{"compound": "NaLaMgTeO6", "space_group": "Pc", "system": "(010)-oriented surface", "method": "DFT-r2SCAN", "ionization energy [eV]": 6.64}